{"compound": "(1 0 0)-oriented Al2Cu surface", "space_group": "C2/m", "system": "film 20.1 angstroms in thickness", "experiment": "bulk Al2Cu (Al2Cu type, I4/mcm): band gap = 0 eV (a metal, no gap)", "method": "GGA-PBE", "computed band gap [eV]": 0.0}
{"compound": "(0 0 1)-oriented rock salt sodium fluoride surface", "system": "film 9.0 angstroms in thickness", "method": "LDA", "ionization energy [eV]": 7.2}
{"compound": "4Hb-tantalum diselenide", "system": "neutral Ta vacancy (V_Ta) (site 2 of 2), supercell of 36 atoms, under selenium-rich conditions", "method": "r²SCAN+D3(BJ)", "defect formation energy [eV]": 1.7}
{"compound": "(10-10)-oriented Y2CO surface", "space_group": "R-3m", "system": "film 5.0 angstroms in thickness", "method": "r²SCAN", "surface energy [J/m2]": 2.0}
{"compound": "CdHgSSe", "space_group": "R3m", "system": "neutral Hg-on-Cd antisite defect (Hg_Cd), 28-atom cell, μ_i = μ_i(pure element)", "method": "PET-OMAD-S (machine-learned potential)", "defect formation energy [eV]": 0.8}
{"compound": "Na2HgSn", "space_group": "F-43m", "system": "Al substituting for Hg, 1 in 8", "method": "GGA-PBEsol", "lattice constant a [Å]": 7.203, "mean distance from the doped site to its 8 nearest neighbours [Å]": 3.090, "change in volume per atom [%]": -0.022}
{"compound": "Fe2SbAsS2", "space_group": "P-1", "method": "PET-OMat-S (machine-learned potential)", "volume [Å³/atom]": 16}
{"compound": "(1 1 0)-oriented Fe2CoNi surface", "space_group": "P4/mmm", "system": "film 4.1 angstroms in thickness", "method": "LDA", "net moment [μB/atom]": 2.0}
{"compound": "BiSb3S2Te4", "space_group": "Cm", "method": "HSE03", "computed smallest direct gap [eV]": 0.272}
{"compound": "SrBr2 (strontium bromide)", "space_group": "Pnma", "system": "neutral Br vacancy (V_Br) (3-fold site), calculated in a cell of 24 atoms", "method": "GGA-PBE", "mean outward shift of the defect site's first shell of neighbours [Å]": -0.047, "largest shift of a host atom [Å]": 0.063}
{"compound": "wurtzite CdS", "space_group": "P63mc", "experiment": "a = 4.16, c = 6.756 Å (wurtzite), density = 4.83 g/cm³ (wurtzite)", "method": "GGA-PBEsol", "lattice constant a [Å]": 4.131, "lattice constant c [Å]": 6.722, "density [g/cm³]": 4.829, "mean distance to the nearest neighbour [Å]": 2.525, "shortest distance between two atoms [Å]": 2.525}
{"compound": "HfZrNbTe6", "space_group": "Cm", "method": "PBE+D3(BJ)", "energy of formation [eV/atom]": -0.7}
{"compound": "Ta3Ga2", "space_group": "P4/mbm", "system": "Al on the Ga site (Al_Ga), 1 in every 12 substituted", "method": "GGA-PBE", "substitution energy [eV]": 0.1}
{"compound": "BaCl2", "space_group": "Pnma", "experiment": "static permittivity = 11.4 (293 K, anhydrous, at 60 MHz)", "method": "LDA", "static permittivity": 9}
{"compound": "Ni2B (dinickel boride)", "space_group": "I4/mcm", "system": "P on the B site (P_B), 1 in every 8 substituted", "method": "r²SCAN+rVV10", "substitution energy [eV]": -0.1}
{"compound": "Al3GaO6", "space_group": "R3", "system": "Sn on the Al site (Sn_Al) (site 2 of 3), with 8.33% tin", "method": "r²SCAN", "lattice constant a [Å]": 4.891, "lattice constant c [Å]": 13.15, "mean distance from the doped site to its 6 nearest neighbours [Å]": 2.164, "change in volume per atom [%]": 3.486}
{"compound": "HfCoNiSi2", "space_group": "I-4m2", "method": "GGA-PBEsol", "volume [Å³/atom]": 13}
{"compound": "ZrTiS4", "space_group": "P2_12_12", "method": "LDA", "remark": "doubtful: it includes the strain energy of another functional's geometry", "energy of formation [eV/atom]": -1.4}
{"compound": "Y2Sc5InN8", "space_group": "C222", "system": "Cd on the Sc site (Cd_Sc) (site 4 of 4), 1 in every 10 substituted", "method": "r²SCAN", "computed widest gap near the Fermi level [eV]": 1.148, "computed gap between filled and empty levels [eV]": 0.000}
{"compound": "In2GaAlAs3P", "space_group": "Pmm2", "method": "PET-OMat-S (machine-learned potential)", "bulk modulus [GPa]": 58}
{"compound": "(1 0 0)-oriented epsilon-Ag3Sn surface", "space_group": "Pmmn", "system": "film 9.8 angstroms in thickness", "method": "RPBE", "work function [eV]": 4.3}
{"compound": "B2 ScRu", "space_group": "Pm-3m", "experiment": "Young's modulus = 155 GPa (B2)", "method": "PET-OMat-S (machine-learned potential)", "shear modulus (Hill average) [GPa]": 44.43, "Young's modulus (Hill average) [GPa]": 120.3, "elastic constant C11 [GPa]": 214.4, "elastic constant C12 [GPa]": 98.12, "elastic constant C44 [GPa]": 37.07, "Poisson's ratio (Hill average)": 0.354}
{"compound": "(1 1 0)-oriented chalcopyrite magnesium silicon nitride surface", "system": "film 4.9 angstroms in thickness", "method": "HSE06@PBE", "ionization energy [eV]": 5.9}
{"compound": "Sn3Ge3N8", "space_group": "P-6", "system": "Bi on the Sn site (Bi_Sn), 1 in every 6 substituted", "method": "MACE-MPA-0 (machine-learned potential)", "substitution energy [eV]": 2.1}
{"compound": "HfTi2VSi4", "space_group": "Pmmm", "method": "GGA-PBE", "volume [Å³/atom]": 15}
{"compound": "MgZnSe2", "space_group": "P3m1", "method": "GGA-PBE", "lattice constant a [Å]": 4.147, "lattice constant c [Å]": 6.787, "density [g/cm³]": 4.068, "mean distance to the nearest neighbour [Å]": 2.513, "shortest distance between two atoms [Å]": 2.486}
{"compound": "(0 0 1)-oriented PtSn4 surface", "space_group": "Ccce", "system": "film 9.8 angstroms in thickness", "method": "r²SCAN", "density of states within about 0.2 eV of the Fermi level [states/eV per atom]": 0.530}
{"compound": "WNbS2Se2", "space_group": "P3m1", "system": "Bi on the Se site (Bi_Se) (next to 3 Nb), with 25% bismuth", "method": "PBE+D3(BJ)", "lattice constant a [Å]": 3.265, "lattice constant c [Å]": 12.85, "mean distance from the doped site to its 3 nearest neighbours [Å]": 3.081, "change in volume per atom [%]": 2.602}
{"compound": "LaLu5Al2O12", "space_group": "Cm", "method": "r²SCAN", "energy of formation [eV/atom]": -3.7}
{"compound": "(1 0 0)-oriented Hg3In surface", "space_group": "Pmmn", "system": "film 11.4 angstroms in thickness", "method": "GGA-PBEsol", "work function [eV]": 4.2}
{"compound": "Ga2TeS", "space_group": "R3m", "system": "freestanding sheet, 2L", "method": "r²SCAN+D3(BJ)", "remark": "doubtful", "electron affinity [eV]": 4.9}
{"compound": "SbTaSe4", "space_group": "Cm", "system": "sheet, 3 layers", "method": "PBE+D3(BJ)", "density of states within about 0.2 eV of the Fermi level [states/eV per atom]": 0.309}